First-principles data

compound, space group, system, theory, remark, result
Co4Al5Si, P3m1, -, r²SCAN, the magnetic order is undecided, net magnetic moment 0.11 μB per atom
Ag2HgGeSe2S2, Pc, -, r²SCAN, -, formation energy -0.27 eV per atom
Mg8Cd7Sn16GeP32, P1, -, HSEsol, -, formation energy -0.22 eV per atom
SmAgTiO4, P-421m, -, r²SCAN, -, density 6.83 g/cm³; energy above competing phases 73 meV/atom
Ga2SbAs(100) surface, Pna21, -, r2SCAN+rVV10, "on (100), O next to Ga, H to Sb", barrier to splitting adsorbed H2O in the try's functional 0.72 eV; transition-state energy for splitting H2O in the try's functional -0.02 eV; energy of H2O's fragments side by side in the try's functional -0.43 eV
PbTiSnO6(11-1) surface, P-1, -, r2SCAN+rVV10, about 0.7 eV more on a face of like energy, semilocal electron affinity 5.52 eV; semilocal ionisation energy 7.59 eV
NaCa12Sn4SbTe18(310) surface, Cm, -, r²SCAN, -, surface energy 0.36 J/m²
AgCdAlTe3, Cm, H at an interstitial site (H_i), "the study of a defect (r2SCAN+rVV10, against HSE06's band edges)", -, "defect's formation energy in mid-gap, under the growth that favours it 1.37 eV"
Ba5Mo4O15, P-3m1, -, r²SCAN, -, formation energy -2.72 eV per atom
Zr7TaNi8As8, Pm, -, r²SCAN, -, volume 15.1 Å³ per atom
BaPt4P6, R-3, -, r²SCAN, -, volume 17.9 Å³ per atom
Y2Sc2O4(OH)2Se(0001) surface, R-3m, -, "HSE06, as a correction to r2SCAN+rVV10", -, ionisation energy by HSE06 at the most stable face 1.62 eV; electron affinity by HSE06 -0.92 eV
Ti2Ir2PtZn(001) surface, C2/m, -, r²SCAN, -, work function 4.75 eV
Hf3WN6, Ia-3, -, r²SCAN, -, density 10.94 g/cm³; energy above competing phases 36 meV/atom; cohesive energy 7.02 eV/atom
TiNiZn2, F-43m, -, r²SCAN, -, formation energy -0.31 eV per atom
Ba8Zr5W2O24, Cmmm, -, r²SCAN, -, volume 15.0 Å³ per atom